Simulation summary

1. Sr2AsCl (R-3m), (0001) surface: r2SCAN+rVV10 ionization potential (IP) 3.94 eV